Formula	System	Functional	Result
[Ru(NH3)4(OH)(H2O)]2+ in water	octahedral coordination, spin doublet	B3LYP-D4/C-PCM with 12 explicit outer waters	mean bond length from Ru to ammonia 2.115 Å; mean bond length from Ru to hydroxide 1.996 Å; mean bond length from Ru to water 2.125 Å; number of hydrogen bonds donated to the outer waters 8; number of hydrogen bonds accepted from the outer waters 2
water-solvated [Ru(NH3)(H2O)5]⁴⁺ cation	S = 1 state in an octahedral environment	B3LYP-D4/C-PCM with 12 explicit outer waters	mean bond length from Ru to ammonia 2.067 Å; mean bond length from Ru to water 1.991 Å; number of hydrogen bonds donated to the outer waters 11; number of hydrogen bonds accepted from the outer waters 1